hexacoordinate site on the (01$\bar{1}$2) face of GaF$_{3}$, reaction Ga(acac)* + F* + Hacac(g) → Ga(acac)2* + HF(g) at a top Ga atom (originally bonded to 6 F), lateral cell area of 2.01 nm² by rev-vdW-DF2//r2SCAN+rVV10 (remark: not checked against measurements; a state may be metastable) → reaction energy of ligand uptake -0.18 eV
a-Ga-Zn-O (cation ratio Ga:Zn = 5:1), O atom (bonded to 2 Ga and 1 Zn; 3.92 Å from the defect) at an O vacancy (charge +2; the missing O was bonded to 3 Ga; nearest metals Ga at 2.2 Å, Ga at 2.5 Å, Ga at 2.6 Å, Ga at 3.1 Å and Zn at 3.1 Å) by LAK on r2SCAN geometries (remark: such values missed their lab check; a learned potential made the glass; the sign means little, as η is near 1) → C_Q (e²qQ/h) of ¹⁷O 3.67 MHz
diamond cubic Si (Fd-3m), Ge on Si's site next to interstitial Cl, net spin 0 μB at charge +1 and 1 μB at charge 0 by HISS (remark: the pair isn't bound at some charges; this method missed its lab check) → (+/0) thermodynamic transition level above the valence band edge 1.37 eV, (+/0) thermodynamic transition level below the conduction band edge 0.05 eV
(Be, O)-codoped rock-salt Al$_{0.75}$Sc$_{0.25}$N with 2.08% of the cations replaced by Be and 2.08% of the anions by O, 0 GPa, Al$_{35}$Sc$_{12}$BeN$_{47}$O quasirandom supercell, single configuration by DFT (PBEsol) (remark: the same calculation in HSE06 missed its lab check) → theoretical band-gap energy (counting any defect levels) 1.8 eV
SrTiO$_{3}$(001) (tetragonal, TiO$_{2}$-terminated), starting from the bare surface, with 2.5 O per square nanometre exchanged for 2 Cl apiece, removal of one surface atom as TiCl4(g), lateral cell area of 1.21 nm² by RPBE//r2SCAN+rVV10 (remark: not checked against measurements; an upper bound) → minimum removal energy over the sites sampled, any ligands coming from the surface 2.42 eV
transition state for diffusion of P into the Mo/Si-terminated tetragonal MoSi2(110) surface, 1.9 phosphorus atoms per square nanometre, between its most stable site on the surface and its most stable site 2.15 to 4.3 Å down by rev-vdW-DF2 (remark: the saddle leads to a state with a displaced host atom) → maximum host-atom displacement Δr$_{max}$ 0.76 Å, strain energy in the host matrix 4.38 eV
initially pristine α-Al$_{2}$O$_{3}$(1$\bar{1}$02) with HF adsorbed at 4.1 nm⁻², lateral cell area of 1.22 nm² by r2SCAN+rVV10 → mean net atomic charge (Bader) before modification, surface O that gains 1 added H neighbors -1.70 e, mean QTAIM (Bader) atomic charge of surface O in the modified surface, 1 added H attached -1.54 e, d$_{bb}$(O–Al), mean over intact back bonds, before modification, surface O bonded to 1 added H 1.845 Å, average backbond length to Al after the modification for surface O bound to 1 of the added H (intact backbonds only) 1.975 Å
AlN(0001):F (3 F per 4 top Al), ligand transfer F* + BCl3 → Cl* + BFCl2, which hands Cl to a top Al atom (originally bonded to 3 N and 3 F), lateral cell area of 1.33 nm² by ωB97M-V//r2SCAN+rVV10 (remark: not checked against measurements; the polar slab has an unscreened field) → energy of the deepest minimum found relative to the separated reactants -2.73 eV, ΔE$_{r}$ from the lowest-energy bound state found to the separated products 2.14 eV
gaseous Mo(vtms)(CO)4⁺, doublet, cation of: tetracarbonyl(vinyltrimethylsilane)molybdenum by ωB97X-D3(BJ) (remark: a structure keeps a stray imaginary mode) → smallest molybdenum–carbon internuclear separation (central atom to ligand) 2.021 Å, max. central atom-ligand distance d(Mo-C) 2.544 Å, narrowest C–Mo–C angle 86 deg, largest ∠C–Mo–C 177 deg, smallest C-Mo-vtms angle 90 degrees, largest C-Mo-vtms angle 179 degrees
SiH$_{2}$Cl$_{2}$ on Si-terminated CoSi$_{2}$(111) with 1.3 iPr-amd nm⁻² preadsorbed, 1.49 nm² cell, iPr-amd: N,N'-diisopropylacetamidinate by r2SCAN+rVV10//rev-vdW-DF2 (remark: the same calculation in rev-vdW-DF2 missed its lab check on clean surfaces) → adsorbate binding energy (negative = attractive) -0.37 eV
(001) surface of monoclinic HfO$_{2}$, bare and reconstructed, recoil ejection of O from the surface, O sitting 2.13 Å below the top atom, 4-fold coordinated to substrate Hf, one run after a 13.89 eV kick straight out along the normal, lateral cell area 1.06 nm², 0 K by r2SCAN molecular dynamics → surface-normal KE of O (t = 4.23 fs) 12.60 eV, surface-normal KE of O (t = 8.79 fs) 10.25 eV, surface-normal KE of O (t = 12.97 fs) 8.54 eV, surface-normal KE of O (t = 18.6 fs) 6.20 eV, surface-normal KE of O (t = 25.14 fs) 4.82 eV, surface-normal KE of O (t = 31.26 fs) 3.63 eV
TiN(111) with 1 ML O in the next-layer N positions and H on one third of the O, band of the Mo-O stretch of O bonded to Mo and three Ti (mixed with the symmetric Ti-O stretch of O bonded to Mo and three Ti; one mode per cell) at the reacting site after the step O-H* + MoO2Cl2 → O-MoO2Cl* + HCl, lateral cell size 0.9 nm² by r2SCAN+rVV10 (remark: such values missed their lab check in r2SCAN+rVV10; an idealized termination; the product may have lower forms) → harmonic frequency 610 cm-1, harmonic freq. (deuterated, H → D) 612 cm-1
monoclinic zirconia (P2$_{1}$/c, No. 14), Ge$_{\mathrm{Zr}}$-Mg$_{\mathrm{Zr}}$ pair, charge -1, spin 1/2, about C1 symmetry, nucleus: Zr with 7 O at 2.01 to 2.33 Å, 2.16 Å from the atom with the most spin by r2SCAN on HSE06 geometries (remark: this charge is never the stable one) → ⁹¹Zr quadrupole coupling constant C$_{Q}$ -38.2 MHz, ∫(ρ↑ − ρ↓) dV over the atom's Voronoi cell -0.016 electrons
one Pb atom on free-standing monolayer 1H-MoS2 with two neighbouring empty S columns, where it lands by r2SCAN+rVV10 → atoms-in-molecules (AIM) charge on Pb 0.60 e, atomic moment of lead by Hirshfeld analysis 0.00 μB, total magnetisation 0.0 μB, closest Pb–S distance 2.95 Å, closest Pb–Mo distance 2.99 Å
hafnium carbide (HfC) (Fm$\bar{3}$m, No. 225), point defect Cd$_{\mathrm{C}}$, rich limits from the elemental reference phases or the onset of spontaneous vacancy formation, neglecting secondary compound phases by DFT (r2SCAN) (remark: not checked against measurements) → Cd impurity formation energy in the Hf-rich limit, referenced to bulk Cd 4.70 eV, Cd impurity formation energy in the C-rich limit, referenced to bulk Cd 6.15 eV
amorphous InGaZnO$_{4}$ surface model (OH coverage = 6.9 nm⁻²), band of the Ga-O stretch of OH bonded to Ga (the higher in wavenumber of 2 such; one mode per cell) at the reacting site before the step O-H* + Si(OEt)4 → O-Si(OEt)3* + EtOH, lateral cell size 1.2 nm² by DFT (PBEsol) (remark: not checked against measurements; one small patch, and a learned potential made the glass; rough, from few k-points) → total in-plane IR intensity per cell (both components added) 79 km/mol
4H-silicon carbide, Al$_{\mathrm{Si}}$-F$_{\mathrm{i}}$ pair, 4H polytype, charge -1, spin 1/2, on the hexagonal site of Si, about C1 symmetry, nucleus: Si with 4 C at 1.83 to 1.89 Å, 1.83 Å from the atom with the most spin, mean of 2 alike by DD-PBE0 on HSE06 geometries (remark: this charge is never the stable one) → ∫(ρ↑ − ρ↓) dV over the atom's Voronoi cell 0.012 electrons
reaction Ir(cyclo[CCH2CH2CHCHCH2CH2CH])(EtCp)* → Ir(EtCp)* + cyclo[CCH2CH2CHCHCH2CH2CH]* on Si-terminated IrSi(011) (axes b < a < c) by rev-vdW-DF2 (remark: the barrier may be far too high, as the path may not begin at the reactant's lowest pose) → transition-state Ir–C bond length for the bond being broken 2.63 Å, TS imaginary mode frequency with a frozen slab (absolute value) 170 cm-1, q$_{ads}$(TS), net Bader charge -1.47 e, ZPE correction to the forward barrier -0.12 eV
Cl-doped 2H-WS$_{2}$ (P63/mmc) with 1.56% of S sites substituted (5.7×10²⁰ cm⁻³), bulk, supercell with neutral dopants, fixed undoped r2SCAN+rVV10 lattice, Wyckoff site symmetry m, spin-orbit coupling omitted by TASK on r2SCAN+rVV10 geometries (remark: not checked against measurements; another form is close in energy, and other methods may prefer it) → supercell magnetic moment per dopant atom 1 μB, atom-resolved magnetic moment M(Cl) 0.07 μB, spin moment on the atoms adjacent to Cl 0.79 μB
N replacing O near the interface of an amorphous Al$_{2}$O$_{3}$ layer on amorphous InGaZn$_{4}$O$_{7}$, interface 1, depth 0.3 Å into a-Al$_{2}$O$_{3}$, CN(Al) = 1, CN(Ga) = 1, CN(Zn) = 2 by hybrid DFT (HSE06) (remark: one site in one model; this method missed its lab check) → A$_{iso}$(14N) of the atom with the highest spin population, q = +3 19.4 MHz
CdMg$_{3}$Te$_{4}$ (P$\bar{4}$3m, No. 215), point defect Ni$_{\mathrm{Mg}}$, chemically ordered alloy by hybrid DFT (HSE06) → distance between Ni and its nearest neighbor Te in the 0 charge state 2.63 Å, Ni off-site displacement, q = 0 0.14 Å, distance between Ni and its nearest neighbor Te in the -1 charge state 2.62 Å, Ni off-site displacement, q = -1 0.02 Å
H/Ru(0001) (1 ML, fcc hollow), C atom (in a molecule with no bond to the surface; bonded to 2 H, N and C; one of 2 alike) of intact adsorbed trimethyl(pyrrolidino)silane, at a coverage of 0.99/nm² by PBEsol ΔSCF on r2SCAN+rVV10 geometries (remark: its lab check passed, but had no case like this; the hole is probably overscreened in this small cell) → E$_{B}$(C 1s) (E$_{F}$ = 0, calibrated to one experimental line) 285.00 eV
MoBr$_{4}$(ads) → MoBr$_{3}$(ads) + Br(ads) on Mo(110) at a NH precoverage of 10.7 nm⁻², simulation cell of 1.12 nm² in the surface plane by r2SCAN+rVV10//rev-vdW-DF2 (remark: the same calculation in rev-vdW-DF2 missed its lab check on clean surfaces' barriers; the top lies below the separated reactants or products) → TS energy vs. gas-phase reactant -3.15 eV
interstitial O near the interface of SiO$_{2}$ with the polar 4H-SiC faces, (0001) and (000-1), 7.2 Å inside 4H-SiC at interface 1 with SiO$_{2}$ (Si face, (0001)), bonds to 1 C plus 2 Si in the +2 charge state and to 4 Si in the -2 charge state by TASK (remark: one site in one model; its depth differs with its charge; the same calculation in HSE06 missed its lab check) → defect effective U parameter centered on charge state +1 0.24 eV, defect effective U parameter centered on charge state 0 3.90 eV